Simulation summary

Formula; Symmetry; Case; Method; Remark; Result
Hf2GeSb; P63/mmc; Bi substituting for Ge, 1 in 8; DFT-r2SCAN; -; density of electronic states g(E) within roughly 0.4 eV on either side of the Fermi level 0.432 states/eV per atom
monoclinic Hf₁₀PtSb₅; C2, No. 5; neutral v(Hf) (15-fold site), 32-atom simulation cell; HISS; -; density of electronic states g(E) within roughly 0.4 eV on either side of the Fermi level 0.494 states/eV per atom
cubic NbCo₅; F4̄3m, No. 216; Zr(Nb), 1 in every 4 substituted; TM; -; "density of electronic states g(E) within roughly 0.4 eV on either side of the Fermi level 1.295 states/eV per atom; spin polarisation in the vicinity of the Fermi level -62.78 %; net spin magnetization integrated over the cell 26.11 Bohr magnetons; largest single-site spin moment (m_max) 1.649 Bohr magnetons"
Hf3WO8; P2; -; DFT-r2SCAN; -; density of electronic states g(E) within roughly 0.4 eV on either side of the Fermi level 0.505 states/eV per atom
Ti3VC2P2; P3m1; neutral C vacancy (next to 6 Ti), 32-atom cell; DFT-HSE06; -; density of electronic states g(E) within roughly 0.4 eV on either side of the Fermi level 0.310 states/eV per atom
Yb3Si5; P31m; In substituting for Si (3-fold site), 1 in 15; revTPSS; doubtful; density of electronic states g(E) within roughly 0.4 eV on either side of the Fermi level 0.413 states/eV per atom
monoclinic RuRh₄; C2/m, No. 12; -; N12; -; density of electronic states g(E) within roughly 0.4 eV on either side of the Fermi level 1.291 states/eV per atom
TiVMo6; P4/mmm; Nb substituting for V, 1 in 4; DFT-HSE06; -; density of electronic states g(E) within roughly 0.4 eV on either side of the Fermi level 0.518 states/eV per atom
trigonal GeSi₇C₇Sn; P3m1, No. 156; In(Si) (site 4 of 7), 1 in every 21 substituted; DFT-r2SCAN; -; density of electronic states g(E) within roughly 0.4 eV on either side of the Fermi level 0.062 states/eV per atom
orthorhombic Ti₅VN₃; Cmmm, No. 65; S(N) (site 4 of 4), 1 in every 12 substituted; vdW-DF-cx; -; density of electronic states g(E) within roughly 0.4 eV on either side of the Fermi level 0.596 states/eV per atom
ZrNi4P2; P42/mnm; -; DFT-PBEsol; doubtful: the average over energy may be far from the value at the Fermi level itself, and can even change the other way; density of electronic states g(E) within roughly 0.4 eV on either side of the Fermi level 0.697 states/eV per atom
Ni2Cu3Al3; P-62m; neutral Cu vacancy, 24-atom cell; DFT (LDA); -; density of electronic states g(E) within roughly 0.4 eV on either side of the Fermi level 0.333 states/eV per atom